Simulation summary

Q: What does LAK give for normal spinel Mg2SnO4 [Fd-3m]?
A: The atomic volume is 11.4 Å3/atom.